First-principles data

With TM, we obtain for Sc3PdPt2Sn3 (space group P-62m) (remark: doubtful: it includes the strain energy of another functional's geometry) an excess enthalpy over a mechanical mixture of P6̄2m ScPtSn and P6̄2m ScPdSn of -7.213 meV per atom.